Computed values

We ran transition-state theory on optB88-vdW//r2SCAN+rVV10 (no better than guessing on published processes) on the initial uptake of tricarbonyl(trimethylenemethane)ruthenium after the inhibitor pyridine (100 Pa; a full layer wherever it stays) on bare TiN(100) versus amorphous Si3N4 with 4.3 NH2 and 4.3 NH per nm² (precursor at 10 Pa) (remark: r2SCAN+rVV10 missed its lab check on sticking probabilities; first steps on ideal surfaces, not a film's selectivity; one patch of a glass that a learned potential made; the limits are for a further step that takes 1 s or no time; the slab has a lower form; this approach missed its lab check on selectivity; uptake on TiN(100) is rough) and found that its lower limit of log10 of the uptake rate on TiN(100) over that on Si3N4 (150 °C) is -20.7, its lower limit of log10 of the uptake rate on TiN(100) over that on Si3N4 (250 °C) is -19.3, its lower limit of log10 of the uptake rate on TiN(100) over that on Si3N4 (350 °C) is -18.3, its upper limit of log10 of the uptake rate on TiN(100) over that on Si3N4 (150 °C) is -8.9, its upper limit of log10 of the uptake rate on TiN(100) over that on Si3N4 (250 °C) is -6.2 and its upper limit of log10 of the uptake rate on TiN(100) over that on Si3N4 (350 °C) is -5.5.